Relaxed structures from a DFT study of Ga on Si's site near the interface of Si3N4 on the polar faces of Al0.25Ga0.75N

They can include metastable forms and reference structures, such as a clean host or a free molecule. Learned potentials proposed many of the starting structures, and made any amorphous part.

A periodic cell (Al40Ga111H42N292Si99, charge -2, net moment 1 μB), relaxed in HSE06:
584
Lattice="11.0371 11.4701 0 -11.9201 11.4701 0 -0.3003 -0.2072 23.7841" pbc="T T T"
H -4.244 10.302 0.019
H 7.249 10.278 0.016
N 9.713 12.634 0.505
N -1.752 12.665 0.472
N -0.428 18.092 0.538
N -2.369 4.35 0.729
N 4.263 11.028 0.742
N -2.77 15.877 0.668
N -7.197 11.08 0.757
N 6.499 13.416 0.833
N -4.96 13.451 0.81
N 3.345 14.145 0.85
N -8.134 14.2 0.799
N 0.281 14.979 0.834
N -5.866 16.497 0.762
N 5.595 16.476 0.821
N 1.65 20.356 0.846
N -1.39 21.134 0.834
N 0.683 3.418 0.904
N -6.288 8.033 0.928
N 5.197 8.014 0.919
N 2.046 8.849 0.907
N -0.983 9.643 0.893
N -3.648 18.831 0.916
N -0.17 6.573 0.95
N -3.245 7.355 0.986
N -4.048 10.41 1.006
N 7.427 10.39 1.003
N 1.148 11.849 0.983
N -10.313 11.864 0.956
N 2.624 17.257 0.991
N 3.026 5.797 1.086
Ga -3.202 13.961 1.228
Al 9.207 10.947 1.32
Al -2.267 10.96 1.321
Ga 8.258 13.924 1.254
Ga -1.811 19.313 1.331
Al 0.355 1.626 1.389
Al 0.779 10.15 1.447
Ga -5.413 11.741 1.418
Ga 6.045 11.705 1.417
Ga 2.885 12.319 1.427
Ga -8.588 12.372 1.403
Al -0.068 13.132 1.354
Ga 5.201 14.634 1.414
Ga -6.281 14.659 1.379
Ga -0.992 16.332 1.389
Ga -4.119 17.031 1.436
Ga 1.317 18.509 1.381
Al 0.367 21.642 1.422
Ga 2.492 4.06 1.466
Ga -0.604 4.754 1.516
Ga -3.687 5.539 1.482
Al 4.711 6.249 1.476
Ga 1.684 7.021 1.476
Ga -1.458 7.87 1.529
Ga 6.941 8.607 1.543
Ga -7.615 9.337 1.486
Ga 3.831 9.29 1.479
Ga 2.108 15.539 1.463
Al 4.286 17.726 1.477
Ga -4.55 8.625 1.555
N -2.288 10.933 3.249
N 9.19 10.911 3.242
N -3.153 13.981 3.246
N 0.324 1.709 3.311
N -0.113 13.218 3.275
N 8.31 13.953 3.281
N -6.29 14.783 3.349
N -0.979 16.307 3.305
N -1.846 19.296 3.294
N 0.392 21.526 3.332
N 2.532 4.02 3.428
N -0.563 4.782 3.421
N -3.689 5.526 3.412
N 4.803 6.313 3.394
N -1.449 7.846 3.446
N -7.612 9.316 3.418
N 3.858 9.298 3.419
N 0.816 10.06 3.364
N 6.047 11.645 3.373
N -5.42 11.668 3.37
N -8.453 12.414 3.366
N 3.023 12.4 3.382
N 5.185 14.77 3.378
N 2.107 15.507 3.414
N -4.118 17.004 3.362
N 4.354 17.789 3.397
N 1.265 18.571 3.38
N 1.683 7.091 3.463
N -4.574 8.607 3.469
N 6.916 8.593 3.453
Al 3.008 5.801 3.915
Ga -10.252 11.894 3.918
Ga 1.215 11.902 3.913
Ga -1.852 12.707 3.939
Ga -4.949 13.478 3.912
Ga 6.52 13.454 3.93
Ga -2.74 15.748 3.943
Al 2.572 17.283 3.922
Ga -1.402 21.102 3.929
Ga 0.773 3.473 4.006
Ga -2.329 4.248 4.004
Ga -0.087 6.572 4.04
Ga -3.218 7.324 4.037
Al -6.301 8.072 4.024
Al 5.182 8.064 4.015
Al 2.102 8.838 4.019
Ga -0.972 9.655 3.983
Ga -4.058 10.427 3.975
Ga 7.42 10.414 3.969
Ga -7.161 11.137 4.026
Ga 4.311 11.115 4.034
Ga 9.619 12.684 3.958
Ga -8.046 14.21 3.985
Ga 3.431 14.2 3.991
Ga 0.335 14.979 3.964
Al -5.856 16.512 3.972
Al 5.61 16.505 3.993
Ga -0.5 18.066 3.991
Ga -3.617 18.798 3.973
Al 1.673 20.312 3.998
N -2.261 4.279 5.948
N 2.986 5.822 5.856
N -6.311 8.119 5.904
N 5.175 8.119 5.896
N 2.147 8.847 5.919
N -0.966 9.652 5.924
N -4.076 10.445 5.929
N 7.404 10.443 5.923
N -10.237 11.913 5.896
N 1.234 11.925 5.893
N -1.842 12.692 5.894
N 9.635 12.68 5.912
N -4.946 13.419 5.892
N 6.523 13.412 5.91
N -8.037 14.204 5.931
N 3.432 14.207 5.936
N 0.315 15.007 5.92
N -2.682 15.764 5.896
N -5.824 16.5 5.857
N 5.638 16.498 5.879
N 2.538 17.3 5.853
N -0.489 18.019 5.942
N -3.601 18.821 5.911
N 1.707 20.31 5.901
N -1.401 21.11 5.883
N 0.759 3.518 5.958
N -0.061 6.54 5.988
N -3.185 7.345 5.964
N -7.125 11.118 5.982
N 4.35 11.117 5.988
Ga 2.558 4.035 6.526
Al -0.517 4.779 6.543
Ga -3.636 5.539 6.527
Ga 4.758 6.306 6.507
Al 1.706 7.077 6.486
Ga -1.393 7.864 6.548
Ga -4.532 8.64 6.524
Ga 6.959 8.634 6.501
Al -7.602 9.357 6.526
Al 3.879 9.355 6.526
Ga -10.662 10.132 6.548
Ga 9.193 10.901 6.547
Al -5.389 11.677 6.527
Al 6.087 11.671 6.534
Ga 8.296 13.946 6.53
Ga -3.174 13.964 6.505
Ga -6.264 14.717 6.525
Ga 5.206 14.713 6.541
Ga 2.111 15.51 6.523
Al -0.952 16.264 6.521
Ga -4.061 17.019 6.492
Ga 4.311 17.779 6.524
Al 1.266 18.553 6.49
Ga -1.822 19.334 6.53
Ga 0.37 1.714 6.569
Ga 0.816 10.143 6.555
Ga -2.291 10.917 6.554
Ga -8.48 12.421 6.562
Ga 2.994 12.422 6.563
Ga -0.074 13.201 6.553
N -0.493 4.775 8.436
N 1.725 7.087 8.376
N 6.946 8.624 8.445
N -7.562 9.322 8.416
N 3.924 9.326 8.413
N -5.389 11.681 8.432
N 6.091 11.684 8.439
N -3.167 13.971 8.447
N -0.934 16.257 8.416
N -4.096 17.02 8.428
N 1.281 18.558 8.38
N 0.414 1.686 8.537
N -2.728 2.491 8.468
N 2.613 3.998 8.485
N -3.664 5.542 8.456
N -6.658 6.309 8.485
N 4.828 6.309 8.466
N -1.386 7.905 8.488
N -4.544 8.623 8.464
N -10.636 10.18 8.52
N 0.84 10.189 8.521
N -2.279 10.916 8.5
N 9.208 10.908 8.498
N -8.499 12.46 8.522
N 2.977 12.467 8.525
N -0.033 13.17 8.522
N -6.288 14.749 8.482
N 5.182 14.749 8.501
N 2.164 15.472 8.485
N -1.816 19.376 8.47
Ga -2.287 4.301 9.039
Ga -0.042 6.596 9.015
Ga -3.177 7.349 9.026
Al -6.263 8.084 9.039
Al 5.224 8.083 9.018
Ga -2.726 15.777 9.024
Al -5.816 16.498 9.045
Ga -0.483 18.068 9.021
Ga -3.608 18.825 9.007
Ga -1.395 1.229 9.116
Ga 0.846 3.504 9.132
Al -5.379 5.027 9.07
Ga 3.024 5.81 9.079
Ga -9.327 8.849 9.111
Ga 2.152 8.852 9.091
Ga -4.058 10.404 9.09
Ga 7.424 10.408 9.085
Ga -7.17 11.126 9.065
Ga 4.308 11.132 9.063
Ga -1.838 12.705 9.106
Ga -4.94 13.464 9.083
Ga 6.535 13.467 9.103
Al -8.018 14.217 9.091
Al 3.451 14.223 9.108
Ga 0.397 14.982 9.129
Ga 2.576 17.279 9.095
Ga -0.927 9.692 9.184
Al -10.202 11.912 9.167
Al 1.269 11.923 9.158
Ga -1.363 21.159 9.191
N -0.008 6.643 10.934
N -3.137 7.368 10.931
N -6.261 8.082 10.923
N 5.227 8.084 10.901
N -2.72 15.786 10.946
N -5.785 16.468 10.938
N -0.45 18.112 10.943
N -3.567 18.852 10.912
N -2.273 4.315 10.956
N -5.343 5.001 10.963
N 2.981 5.846 11.021
N 2.192 8.812 11.047
N -4.038 10.403 11.048
N 7.441 10.423 11.047
N -7.2 11.04 11.004
N 4.277 11.055 11.002
N -1.849 12.768 11.046
N -4.868 13.446 11.048
N -7.996 14.22 10.981
N 3.465 14.237 11.007
N 2.53 17.311 11.04
N -1.4 1.303 11.054
N 0.842 3.492 11.127
N -9.29 8.801 11.076
N -10.22 11.914 11.085
N 1.242 11.929 11.068
N 6.608 13.465 11.071
N 0.381 14.97 11.125
N -0.919 9.757 11.191
N -1.354 21.227 11.206
Ga -0.494 4.863 11.515
Ga 6.998 8.604 11.545
Ga -0.948 16.338 11.524
Al 0.37 1.704 11.643
Al -2.675 2.591 11.596
Ga -3.602 5.61 11.614
Ga -6.69 6.273 11.57
Ga 4.794 6.276 11.556
Al 1.683 7.08 11.644
Ga -1.378 7.9 11.581
Ga -4.486 8.589 11.573
Al -7.542 9.262 11.608
Al 3.939 9.27 11.571
Ga -5.439 11.633 11.585
Ga 6.033 11.652 11.59
Al -0.086 13.18 11.637
Al -3.127 14.052 11.571
Ga -6.237 14.691 11.617
Ga 5.229 14.703 11.638
Ga -4.054 17.095 11.575
Ga -1.812 19.371 11.593
Ga -8.431 12.431 11.7
Ga 3.027 12.434 11.707
Al 1.235 18.54 11.678
Ga 2.641 4.054 11.754
Ga 0.948 10.121 11.829
Ga -2.339 11.027 11.754
Ga 9.146 11.038 11.761
Ga 2.167 15.529 11.787
Ga -10.523 10.113 11.868
H 0.263 1.479 13.216
H -0.21 12.984 13.214
H -8.193 12.585 13.275
H 3.205 12.577 13.275
N -2.479 2.979 13.394
N -0.639 5.22 13.424
N 7.01 8.303 13.427
N -5.778 11.495 13.416
N 5.703 11.569 13.426
N -2.97 14.428 13.377
N -1.117 16.68 13.446
N -3.365 5.759 13.53
N -6.456 6.113 13.464
N 5.054 6.129 13.452
N 1.415 7.2 13.503
N -1.48 7.831 13.466
N -4.478 8.269 13.457
N 4.086 8.725 13.507
N -3.829 17.255 13.485
N 0.963 18.625 13.55
N -1.911 19.292 13.482
N 3.071 4.255 13.599
N -7.398 8.69 13.556
N 1.577 9.883 13.743
N -6.273 14.603 13.704
N 5.149 14.644 13.748
N 2.508 15.776 13.659
N -9.874 9.824 13.802
N -2.869 11.482 13.792
N 8.641 11.514 13.794
H 0.038 4.566 13.855
H 4.296 9.655 13.902
H -5.292 14.83 13.897
H 6.115 14.931 13.941
H -0.456 16.014 13.875
Si -2.759 16.05 13.924
Si -2.254 4.586 13.972
Si -3.057 7.41 14.019
Si 5.521 7.649 14.018
H -7.202 9.622 13.952
Si -3.506 18.899 13.994
Si -0.193 6.866 14.061
Si -5.968 7.619 14.056
Si -0.646 18.318 14.113
H 0.538 2.673 14.225
Si -7.271 16.122 14.203
Si 4.104 16.145 14.234
Si 2.401 8.404 14.256
H 0.017 14.144 14.316
Si 1.967 19.81 14.316
H -2.12 11.002 14.354
H 9.371 11.01 14.35
Si -6.256 12.822 14.448
Si -4.483 11.185 14.487
Si 7.02 11.259 14.465
Si 5.25 12.891 14.477
Si -3.05 13.201 14.556
Si 8.487 13.244 14.587
N 0.654 3.418 14.918
Si 0.88 10.674 15.02
N 0.111 14.898 15.004
Si 2.277 3.912 15.051
Si -10.535 10.597 15.104
Si 1.729 15.413 15.129
N -4.617 12.855 15.152
N 6.899 12.912 15.152
N 1.086 12.339 15.335
N -10.319 12.265 15.365
N -0.813 10.696 15.483
N -1.199 22.132 15.511
N -2.115 4.336 15.635
N -2.714 15.809 15.59
N -1.261 1.867 15.743
N 5.736 7.716 15.722
N -2.972 7.836 15.721
N -7.192 11.929 15.74
N -8.479 14.202 15.667
N 2.925 14.263 15.709
N -3.431 19.357 15.693
N -0.344 6.78 15.784
N -5.761 7.661 15.762
N -4.841 10.171 15.786
N 6.665 10.252 15.76
N 4.27 12.036 15.751
N -1.807 13.334 15.763
N 2.858 8.165 15.933
N -7.099 16.279 15.943
N -0.83 18.274 15.862
Si -0.702 3.474 16.037
N -8.634 8.046 16.002
Si -1.302 14.955 16.026
N 4.241 16.348 15.962
Si -0.019 0.811 16.123
N 2.132 5.349 16.067
Si -0.526 12.304 16.133
Si -8.811 12.635 16.108
Si 2.59 12.698 16.117
H -2.881 16.599 16.195
H -2.33 5.057 16.314
Si -4.398 8.574 16.304
Si 7.08 8.66 16.262
N 1.489 16.755 16.256
N 1.287 10.096 16.616
Si 4.409 8.003 16.692
N -10.169 9.997 16.733
Si 5.356 10.97 16.74
Si -2.107 19.08 16.747
Si 0.667 5.786 16.831
Si -1.622 7.515 16.75
Si -7.075 7.933 16.76
Si -6.161 10.86 16.775
Si -7.353 14.802 16.835
H -5.479 13.522 16.916
Si 4.077 14.858 16.862
Si 3.542 5.412 17.012
H 6.02 13.661 16.984
Si 0.035 17.241 17.012
Si -0.355 10.194 17.094
Si 2.976 16.901 17.073
Si -0.778 21.68 17.139
Si 2.598 9.36 17.269
N 4.327 9.677 17.258
N -0.011 4.226 17.381
N -7.21 9.586 17.378
Si -8.941 9.16 17.454
N -0.862 15.701 17.473
N -6.203 13.818 17.575
N 5.241 13.899 17.601
H -4.563 6.153 17.733
H -5.103 17.557 17.686
N -0.078 0.325 17.834
N -1.123 8.887 17.753
N -0.58 11.773 17.834
N -9.156 12.765 17.765
N 2.151 12.855 17.767
N -1.608 20.41 17.782
N -1.987 6.353 17.936
N 4.107 6.764 17.888
N -2.523 17.924 17.933
N 3.48 4.01 18.016
N -4.379 8.777 18.007
N 7.168 8.875 17.969
N -5.03 11.591 18.036
N 6.443 11.685 18.013
N 3.595 18.199 17.974
H -9.776 12.062 18.143
N 3.018 15.504 18.066
N 0.735 6.771 18.21
H 1.62 12.104 18.18
H -3.123 13.596 18.45
N 0.146 18.243 18.437
Si -3.989 17.478 18.645
Si -3.462 5.902 18.702
Si -4.073 10.347 18.736
Si 7.439 10.477 18.698
Si -9.291 14.179 18.732
Si 2.196 14.225 18.798
N -1.493 2.415 18.924
N 2.23 9.073 18.942
Si -1.857 15.361 18.919
H -2.425 2.854 18.959
Si -0.262 3.657 19.023
Si -5.971 12.749 18.999
Si 5.489 12.82 19.017
N -2.257 13.666 18.977
Si -1.054 0.798 19.236
Si -0.747 6.437 19.164
N -9.355 8.851 19.19
N -3.571 15.91 19.199
Si -1.367 18.017 19.224
N -3.293 4.37 19.271
Si 1.822 7.44 19.329
N -2.455 10.62 19.341
N 9.039 10.77 19.308
Si -1.541 12.122 19.27
N 1.097 2.705 19.504
Si 6.618 8.248 19.52
Si -1.297 9.217 19.476
Si -1.785 20.827 19.482
Si -4.937 8.109 19.571
Si 4.408 6.458 19.653
Si 3.81 17.772 19.705
N -6.926 11.475 19.818
N 4.551 11.472 19.771
N 0.8 14.515 19.812
Si 1.141 18.755 19.79
N -1.007 16.48 19.933
N -0.3 5.053 19.995
N 5.014 8.072 20.012
N 3.276 13.808 20.031
N -6.467 16.453 20.002
N -3.901 6.902 20.108
N -6.559 7.94 20.126
N 6.72 9.87 20.138
N -8.27 13.88 20.064
N 4.87 16.416 20.123
N 2.084 17.35 20.131
N -4.401 18.388 20.074
N 2.803 6.302 20.184
N -1.431 7.681 20.174
N -4.833 9.762 20.167
N -5.606 14.006 20.198
N -2.02 19.294 20.16
Si -4.472 4.103 20.343
Si 1.755 10.069 20.325
N 1.691 11.802 20.331
N 5.856 13.98 20.288
Si -4.844 15.549 20.282
N 0.037 9.854 20.384
Si -9.729 10.07 20.44
N -9.756 11.775 20.394
Si 0.663 16.145 20.469
N -0.442 21.371 20.451
Si 4.832 9.818 20.584
Si 3.319 12.22 20.639
Si -8.15 12.276 20.645
Si -7.098 14.933 20.566
Si -6.664 9.753 20.657
Si 4.371 14.862 20.662
Si 1.105 1.594 20.858
H -0.326 10.632 20.942
Si 0.679 13.067 20.894
H -0.798 22.202 20.949
N -0.493 0.912 21.038
N -0.932 12.391 20.993
Ga 1.21 5.818 21.144
Si -2.709 7.373 21.314
Si -3.221 18.884 21.311
N 3.176 9.905 21.421
N 0.236 18.848 21.413
H -0.304 19.713 21.367
N -8.301 9.879 21.526
H 0.174 8.184 21.712
Si -4.173 10.1 21.751
Si 7.274 10.139 21.761
N -3.548 11.773 21.984
N 7.922 11.778 22.021
N -4.586 15.8 22.026
N -4.231 4.305 22.108
N -3.181 8.791 22.137
N 0.558 7.412 22.236
N 8.197 8.774 22.171
N 5.54 10.178 22.216
N -7.44 15.18 22.246
N 0.309 16.301 22.186
N -2.392 17.518 22.208
N 1.636 2.411 22.306
N -5.916 10.182 22.257
H -4.363 12.313 22.286
H 7.109 12.339 22.292
N -7.859 12.448 22.331
N 3.592 12.393 22.33
N 3.997 15.111 22.327
Si -1.673 1.255 22.377
N -1.433 3.018 22.414
N -2.074 6.033 22.381
H 5.493 6.171 22.402
Si -2.113 12.724 22.355
N 1.192 13.755 22.396
N -1.828 14.507 22.373
H -6.108 6.138 22.482
Si -0.627 17.714 22.492
Si -2.609 4.376 22.724
N 0.606 4.957 22.688
Si -2.98 15.884 22.676
Si 4.034 10.804 22.764
Si -7.415 10.857 22.785
Si -8.542 13.933 22.846
Si -6.168 16.238 22.787
Si 5.256 16.213 22.845
Si 0.298 3.367 22.935
Si 2.941 13.857 22.908
Si -0.095 14.815 22.89
Si -0.429 6.279 22.979
H 1.418 20.136 23.61
H -1.741 20.918 23.596
H 4.926 7.842 23.684
H -6.552 7.858 23.692
H 1.692 8.504 23.671
H -1.345 9.336 23.657
H -3.999 18.784 23.691
H -3.507 7.251 23.754
